Simulation summary

LaBi2O4Cl [P4/mmm], -0.5% biaxial strain in the (001) plane by CHGNet 0.3.0 (machine-learned potential) => energy relative to the unstrained cell 0.439 meV/atom, mean in-plane stress, positive in tension -0.760 GPa
Be2SSe [I-42d], -3% biaxial strain in the (100) plane by PET-OMAD-S (machine-learned potential) => energy relative to the unstrained cell 13.42 meV/atom, mean in-plane stress, positive in tension -4.861 GPa
Hf3ZrPd4Ge4 [Pm], +1% biaxial strain in the (001) plane by DFT-HSE06 => energy relative to the unstrained cell 3.085 meV/atom, mean in-plane stress, positive in tension 2.858 GPa
SmYCo [Immm], +1% biaxial strain in the (100) plane by MACE-MPA-0 (machine-learned potential) => energy relative to the unstrained cell 1.081 meV/atom, mean in-plane stress, positive in tension 0.674 GPa
FeCo2Ni [I-4m2], +1.6% biaxial strain in the (001) plane, other dimensions held by SevenNet-0 (machine-learned potential) => energy relative to the unstrained cell 6.026 meV/atom, mean in-plane stress, positive in tension 5.465 GPa
Mo4MnGaSe8 [F-43m], -1% biaxial strain in the (111) plane by CHGNet 0.3.0 (machine-learned potential) => energy relative to the unstrained cell 1.421 meV/atom, mean in-plane stress, positive in tension -1.040 GPa
SrMg2Hg2 [I4/mmm], +0.8% biaxial strain in the (100) plane by DFT-PBEsol (remark: doubtful: the k-mesh, or the interpolation on it, may be too coarse) => energy relative to the unstrained cell 0.274 meV/atom, mean in-plane stress, positive in tension 0.218 GPa
yttrium monoaluminate perovskite, -0.5% biaxial strain in the (001) plane by PET-MAD-S 1.6 (machine-learned potential) => energy relative to the unstrained cell 0.598 meV/atom, mean in-plane stress, positive in tension -1.895 GPa